Calculated properties

compound	symmetry	case	functional	remark	result
monoclinic hafnium dioxide	-	substitutional Pb impurity at the Hf site, charge +1, spin 1/2, about C1 symmetry, nucleus: O with 2 Hf at 2.05 to 2.16 Å and 1 Pb at 2.10 Å, 2.85 Å from the atom with the most spin	r²SCAN on HSE06 geometries	-	quadrupole coupling eQVzz/h of ¹⁷O -4.36 MHz; net spin on the atom (in its Voronoi cell) 0.037 electrons
Si dangling bond (backed by three Si) with B in place of the Si near the interface of nitrided SiO2 on Si(001)	-	1.4 Å into the Si from interface 1	HSE06	one site in one model; this method missed its lab check	isotropic B-11 hyperfine coupling of the atom with the most spin (charge state -1) 58.8 MHz
β-Si₃N₄(0001) functionalized with 6.0 NH₂ and 6.0 NH per nm² and then modified by adding 1.3 HF per nm²	-	recoil ejection of HF from the surface, kick along the outward normal to the group HF as a whole, which has no covalent bonds to the surface and whose F lies 0.94 Å below the highest atom, 1.50 nm² cell at 0 K, one trajectory after a recoil of 1.511 eV	r²SCAN molecular dynamics	may be off, as the trajectory didn't conserve energy well	magnetic moment within the HF's atomic spheres (at 139.16 fs) 0.00 μB; magnetic moment within the HF's atomic spheres (at 165.68 fs) 0.00 μB
N_O near the a-Al₂O₃/a-InGaZnO₄ interface	-	2.7 Å into the amorphous InGaZnO4 from interface 2	r²SCAN	one site in one model; the glass itself may hold the carrier; the defect moves or rebonds away from this site; includes a wider rearrangement of the stack; an unsure charge correction; the same calculation in HSE06 missed its lab check	transition level above valence band of amorphous InGaZnO4 (+4/-1) 1.15 eV
sapphire (aluminium oxide)	-	Ni interstitial, charge -1, spin 1/2, about C1 symmetry, nucleus: O with 3 Al at 1.82 to 1.90 Å and 1 Ni at 1.97 Å, 1.97 Å from the atom with the most spin	r²SCAN on HSE06 geometries	this charge is never the stable one	quadrupole coupling eQVzz/h of ¹⁷O 2.42 MHz; net spin on the atom (in its Voronoi cell) 0.133 electrons
rutile stannic oxide	P4₂/mnm, tetragonal	substitutional Co impurity at the Sn site, charge +1, spin 1, about C2v symmetry, nucleus: Sn with 6 O at 2.05 to 2.11 Å, 3.7 Å from the atom with the most spin, mean of 4 alike	r²SCAN on HSE06 geometries	the ground state is unsure; the isotropic part lacks core polarization	isotropic ¹¹⁹Sn hyperfine coupling a 6.06 MHz; axial ¹¹⁹Sn hyperfine coupling b (A∥ = a + 2b) -0.24 MHz
dissociation of adsorbed SiI₃N(CH₃)₂ into adsorbed N(CH₃)₂ and SiI₃ on Si-terminated C49 TiSi₂(021) (lattice parameters a < c < b)	-	-	rev-vdW-DF2	not checked against measurements; the surface itself rearranges; an adsorbate has partly split	reaction energy (each species adsorbed separately) -1.35 eV
4H-silicon carbide	-	pair made of a substitutional B impurity at the C site and a substitutional Al impurity at the Si site, 4H polytype, charge +1, spin 1/2, on the hexagonal site of Si and the quasi-cubic site of C, about Cs symmetry, nucleus: Si with 4 C at 1.88 to 1.89 Å, 4.74 Å from the atom with the most spin, mean of 2 alike	HSE06	this charge is never the stable one; probably depends on the cell's size	net spin on the atom (in its Voronoi cell) 0.007 electrons; net s spin on the atom (in its PAW sphere) -0.001 electrons; net p spin on the atom (in its PAW sphere) 0.004 electrons; net d spin on the atom (in its PAW sphere) 0.005 electrons
wurtzite gallium(III) nitride	-	pair made of a substitutional Ca impurity at the Ga site and a substitutional As impurity at the N site, charge +3, atom: Ca with 6 N at 2.21 to 2.49 Å, 4 Ga at 2.47 to 2.82 Å and 1 As at 2.62 Å, part of the defect	HSE06 ΔSCF on r²SCAN geometries	such values missed their lab check, which had only other elements	core-level Ca 2p binding-energy shift (relative to Ca on Ga's site at charge -1) 1.83 eV
a-In–Ga–Zn–O with cation ratio In:Ga:Zn = 1:3:6	-	O atom (neighbours Zn at 1.92 Å (which has 4 O), Zn at 1.92 Å (4 O), Zn at 1.96 Å (4 O), In at 2.15 Å (6 O); 2.64 Å from the defect) at an O vacancy (charge +2; the missing O was bonded to 1 Ga and 2 Zn; nearest metals Zn at 2.3 Å, Zn at 2.4 Å, Ga at 2.5 Å, Zn at 2.9 Å and Ga at 3.0 Å), 1 eV broadening, energy scale calibrated to ZnO's measured peak	LAK with a full core hole on r²SCAN geometries	not checked against measurements; a learned potential made the glass	peak cross-section of the O K-edge absorption (1st of 3 peaks) 0.64 Mb; peak cross-section of the O K-edge absorption (2nd of 3 peaks) 1.04 Mb; peak cross-section of the O K-edge absorption (3rd of 3 peaks) 0.84 Mb
ruthenium metal	P6₃/mmc, hexagonal	interstitial carbon atom paired with a substitutional phosphorus atom on the ruthenium site, 96-site supercell, 4.55 Å apart, sharing 1 host neighbour, C beside 6 Ru	r²SCAN	not checked against measurements; the interaction reaches far, so further shells and periodic images may matter	binding energy (positive if they attract) 0.171 eV
Ga-Zn-O in the amorphous phase (Ga:Zn at. ratio 1:2)	-	Ga atom (bonded to 4 O; 3.99 Å from the defect) at an O vacancy holding two H (charge +2; as one H on metal and a hydroxyl; the missing O was bonded to 2 Ga and 1 Zn; nearest metals Ga at 1.9 Å, Ga at 1.9 Å, Ga at 2.9 Å, Zn at 3.0 Å and Zn at 3.3 Å)	LAK on r²SCAN geometries	such values missed their lab check; a learned potential made the glass	quadrupole coupling C_Q of ⁷¹Ga -16.2 MHz
transition state of the gas-phase protolysis WO2Cl2 + CH3C(O)OH → WO2(CH3C(O)O)Cl + HCl	-	singlet path	ωB97X-D3(BJ)	-	H-Cl distance (forming bond) 1.31 Å; H-Cl Mayer bond order (forming bond) 0.89
aqueous reaction of water with the SiO₂ model cluster SiF₃-OSiH₃ that breaks the Si–O bond	-	6 further explicit waters, in pure water, associative path	ωB97M-V/C-PCM//B3LYP-D4	this method missed its lab check	Gibbs energy of the reactant complex relative to the separated reactants (25 °C) 25.3 kJ/mol; Gibbs energy of the first intermediate relative to the separated reactants (adduct, 25 °C) 9.3 kJ/mol; Gibbs energy of the second transition state relative to the separated reactants (H transfer, 25 °C) 16.5 kJ/mol; Gibbs energy of the second intermediate relative to the separated reactants (adduct, 25 °C) 12.9 kJ/mol; Gibbs energy of the product complex relative to the separated reactants (25 °C) 24.9 kJ/mol
the gas-phase ligand exchange BBr3 + BCl3 → BBr2Cl + BBrCl2	-	-	CCSD(T)//ωB97X-D3(BJ)	not checked against measurements; its basis overbinds saddles with such heavy atoms, so the barrier is probably too low	transition-state enthalpy at 298 K (relative to the separated reactants, singlet path, step 1 of 2) 62.1 kJ/mol
In-Zn-O in the amorphous phase (In:Zn at. ratio 1:3)	-	10 O atoms (those within 4 Å of the defect) at an O vacancy (charge 0; the missing O was bonded to 1 In and 3 Zn; nearest metals Zn at 1.5 Å, Zn at 1.5 Å, In at 2.1 Å, Zn at 2.5 Å and Zn at 3.0 Å)	r²SCAN	not checked against measurements; a learned potential made the glass; it may ionize in a larger cell	mean initial-state O 1s binding-energy shift (relative to the same atoms without the defect) 0.04 eV